We ran DFT (r2SCAN) on monoclinic Pa2S5 in C2/c, No. 15 and found that its ⟨q_Bader⟩(Pa) is 2.35 e and its ⟨q_Bader⟩(S) is -0.94 e. When orthorhombic Sr3Zn2In3 in Cmcm, No. 63 is calculated with DFT (r2SCAN), the ⟨q_Bader⟩(Sr) is 1.32 e, the ⟨q_Bader⟩(Zn) is -0.60 e and the ⟨q_Bader⟩(In) is -0.91 e. When orthorhombic Cs2UF6 in Immm, No. 71 is calculated with r²SCAN+U, the ⟨q_Bader⟩(Cs) is 0.93 e, the ⟨q_Bader⟩(U) is 2.88 e and the ⟨q_Bader⟩(F) is -0.79 e. We ran DFT (r2SCAN) on tetragonal MgPt6Sn in P4/mmm, No. 123 and found that its ⟨q_Bader⟩(Mg) is 1.66 e, its ⟨q_Bader⟩(Pt) is -0.48 e and its ⟨q_Bader⟩(Sn) is 1.24 e. When C13H8F2O in C2/c is calculated with r²SCAN+rVV10, the ⟨q_Bader⟩(C) is 0.14 e, the ⟨q_Bader⟩(H) is 0.10 e, the ⟨q_Bader⟩(O) is -1.19 e and the ⟨q_Bader⟩(F) is -0.69 e. We ran DFT (r2SCAN) on Ac2CuP2O in C2/m and found that its ⟨q_Bader⟩(Ac) is 1.99 e, its ⟨q_Bader⟩(Cu) is 0.04 e, its ⟨q_Bader⟩(P) is -1.29 e and its ⟨q_Bader⟩(O) is -1.45 e. When PtSeS in R-3m is calculated with r²SCAN+rVV10, the ⟨q_Bader⟩(Pt) is 0.35 e, the ⟨q_Bader⟩(Se) is -0.07 e and the ⟨q_Bader⟩(S) is -0.28 e. When monoclinic La6Ir2In in C2/m, No. 12 is calculated with DFT (r2SCAN), the ⟨q_Bader⟩(La) is 0.93 e, the ⟨q_Bader⟩(Ir) is -1.90 e and the ⟨q_Bader⟩(In) is -1.77 e. We ran r²SCAN+rVV10 on hexagonal K6Na3GaSb4 in P6_3/mmc, No. 194 and found that its ⟨q_Bader⟩(K) is 0.73 e, its ⟨q_Bader⟩(Na) is 0.78 e, its ⟨q_Bader⟩(Ga) is 0.07 e and its ⟨q_Bader⟩(Sb) is -1.69 e. We ran r²SCAN+U on rhombohedral CoAlO3 in R-3, No. 148 and found that its ⟨q_Bader⟩(Co) is 1.53 e, its ⟨q_Bader⟩(Al) is 2.58 e and its ⟨q_Bader⟩(O) is -1.37 e. When FrCuCoS2 in I-4m2 is calculated with DFT (r2SCAN), the ⟨q_Bader⟩(Fr) is 0.81 e, the ⟨q_Bader⟩(Cu) is 0.50 e, the ⟨q_Bader⟩(Co) is 0.83 e and the ⟨q_Bader⟩(S) is -1.07 e. We ran DFT (r2SCAN) on orthorhombic Nb3W3Mo2 in Immm, No. 71 and found that its ⟨q_Bader⟩(Nb) is 0.60 e, its ⟨q_Bader⟩(W) is -0.46 e and its ⟨q_Bader⟩(Mo) is -0.21 e. When orthorhombic Ti2NiCu3 in Fddd, No. 70 is calculated with DFT (r2SCAN), the ⟨q_Bader⟩(Ti) is 1.28 e, the ⟨q_Bader⟩(Ni) is -0.99 e and the ⟨q_Bader⟩(Cu) is -0.52 e. We ran DFT (r2SCAN) on tetragonal MnFeZn in I4mm, No. 107 and found that its ⟨q_Bader⟩(Mn) is 0.26 e, its ⟨q_Bader⟩(Fe) is -0.05 e and its ⟨q_Bader⟩(Zn) is -0.22 e. We ran r²SCAN+rVV10 on LaAu3Te3 in R-3 and found that its ⟨q_Bader⟩(La) is 1.71 e, its ⟨q_Bader⟩(Au) is -0.34 e and its ⟨q_Bader⟩(Te) is -0.23 e. We ran DFT (r2SCAN) on orthorhombic Mg5Rh2 in Ibam, No. 72 and found that its ⟨q_Bader⟩(Mg) is 1.48 e and its ⟨q_Bader⟩(Rh) is -3.69 e. We ran DFT (r2SCAN) on orthorhombic AuZn6Ga2 in Immm, No. 71 and found that its ⟨q_Bader⟩(Au) is -0.97 e, its ⟨q_Bader⟩(Zn) is 0.26 e and its ⟨q_Bader⟩(Ga) is -0.31 e. We ran DFT (r2SCAN) on tetragonal Sr2Cu3ZnSn4 in P-4m2, No. 115 and found that its ⟨q_Bader⟩(Sr) is 1.39 e, its ⟨q_Bader⟩(Cu) is -0.41 e, its ⟨q_Bader⟩(Zn) is -0.07 e and its ⟨q_Bader⟩(Sn) is -0.37 e. When tetragonal Hf5Ru4In in P4/mmm, No. 123 is calculated with DFT (r2SCAN), the ⟨q_Bader⟩(Hf) is 1.45 e, the ⟨q_Bader⟩(Ru) is -1.61 e and the ⟨q_Bader⟩(In) is -0.83 e. We ran DFT (r2SCAN) on trigonal Zn8GaAl6 in P-3, No. 147 and found that its ⟨q_Bader⟩(Zn) is -0.43 e, its ⟨q_Bader⟩(Ga) is -0.16 e and its ⟨q_Bader⟩(Al) is 0.60 e. We ran r²SCAN+rVV10 on rhombohedral BaSrNI in R-3m, No. 166 and found that its ⟨q_Bader⟩(Ba) is 1.30 e, its ⟨q_Bader⟩(Sr) is 1.44 e, its ⟨q_Bader⟩(N) is -1.93 e and its ⟨q_Bader⟩(I) is -0.81 e. When orthorhombic Sr2CoCuSn4 in Amm2, No. 38 is calculated with DFT (r2SCAN), the ⟨q_Bader⟩(Sr) is 1.39 e, the ⟨q_Bader⟩(Co) is -0.34 e, the ⟨q_Bader⟩(Cu) is -0.46 e and the ⟨q_Bader⟩(Sn) is -0.49 e. We ran DFT (r2SCAN) on monoclinic BaPt5Si12 in C2/m, No. 12 and found that its ⟨q_Bader⟩(Ba) is 1.29 e, its ⟨q_Bader⟩(Pt) is -1.74 e and its ⟨q_Bader⟩(Si) is 0.62 e. When monoclinic ScGaAl2S6 in C2/c, No. 15 is calculated with DFT (r2SCAN), the ⟨q_Bader⟩(Sc) is 1.90 e, the ⟨q_Bader⟩(Ga) is 1.43 e, the ⟨q_Bader⟩(Al) is 2.35 e and the ⟨q_Bader⟩(S) is -1.34 e. We ran DFT (r2SCAN) on orthorhombic Hf3CN2 in Immm, No. 71 and found that its ⟨q_Bader⟩(Hf) is 2.07 e, its ⟨q_Bader⟩(C) is -2.26 e and its ⟨q_Bader⟩(N) is -1.97 e. We ran r²SCAN+rVV10 on Ba2OS in R-3m and found that its ⟨q_Bader⟩(Ba) is 1.46 e, its ⟨q_Bader⟩(O) is -1.49 e and its ⟨q_Bader⟩(S) is -1.43 e. When LiCeNi4 in F-43m is calculated with DFT (r2SCAN), the ⟨q_Bader⟩(Li) is 0.85 e, the ⟨q_Bader⟩(Ce) is 1.23 e and the ⟨q_Bader⟩(Ni) is -0.52 e. We ran DFT (r2SCAN) on Sr2Pd5Si3 in Ibam and found that its ⟨q_Bader⟩(Sr) is 1.42 e, its ⟨q_Bader⟩(Pd) is -0.84 e and its ⟨q_Bader⟩(Si) is 0.45 e. We ran DFT (r2SCAN) on Ba2Pd6ZnBi in C2/m and found that its ⟨q_Bader⟩(Ba) is 1.34 e, its ⟨q_Bader⟩(Pd) is -0.49 e, its ⟨q_Bader⟩(Zn) is 0.24 e and its ⟨q_Bader⟩(Bi) is 0.05 e. When ScNb3Sn2C2 in P3m1 is calculated with DFT (r2SCAN), the ⟨q_Bader⟩(Sc) is 1.56 e, the ⟨q_Bader⟩(Nb) is 1.29 e, the ⟨q_Bader⟩(Sn) is -0.76 e and the ⟨q_Bader⟩(C) is -1.95 e. We ran DFT (r2SCAN) on Tm2Pt in Pnma and found that its ⟨q_Bader⟩(Tm) is 1.41 e and its ⟨q_Bader⟩(Pt) is -2.81 e. We ran DFT (r2SCAN) on Nb3Rh2Ir3 in Pmmm and found that its ⟨q_Bader⟩(Nb) is 1.32 e, its ⟨q_Bader⟩(Rh) is -0.63 e and its ⟨q_Bader⟩(Ir) is -0.90 e.